Simulation summary

rigid-ion Morse (force field) predicts that the (001) surface of rutile SnO2 (space group P42/mnm) (4.8 Å film) has an E_surf of 2.68 J/m2.